With r2SCAN, we obtain for orthorhombic Eu2YTaO7 (Cmcm, orthorhombic) a hole mass (along a) of 3.3 m_e, a hole mass (along b) of 4.2 m_e and a hole mass (along c) of 4.4 m_e.
Calculations on monoclinic Tl4SiSe4 (C2/c, monoclinic) with r2SCAN+rVV10 yield a hole mass (at 4° from c) of 0.94 m_e, a hole mass (along b) of 1.1 m_e and a hole mass (at 4° from the normal to the bc plane) of 1.6 m_e.
Calculations on monoclinic C14H16N2O2 (P2_1, monoclinic) with r2SCAN+rVV10 yield a hole mass (along b) of 12 m_e and a hole mass (at 5° from c) of 45 m_e.
Calculations on monoclinic NaMgPSO3·9H2O (P2_1, monoclinic) with r2SCAN+rVV10 yield a hole mass (at 2° from a) of 3.9 m_e, a hole mass (along b) of 9.6 m_e and a hole mass (at 2° from the normal to the ab plane) of 25 m_e.
With r2SCAN+rVV10, we obtain for K4Sn3Se8 (Ccce) a hole mass (along c) of 1.8 m_e, a hole mass (along a) of 2.0 m_e and a hole mass (along b) of 16 m_e.
With r2SCAN, we obtain for Rb2NaAuF6 (I4/m) a hole mass (in the ab plane) of 40 m_e and a hole mass (along c) of 3.0 m_e.
Calculations on LaHfSbO6 (P-31c) with r2SCAN yield a hole mass (in the ab plane) of 5.0 m_e and a hole mass (along c) of 6.1 m_e.
With r2SCAN+rVV10, we obtain for tetragonal Si2H2S3 (P-42_1c, tetragonal) a hole mass (in the ab plane) of 2.4 m_e and a hole mass (along c) of 5.5 m_e.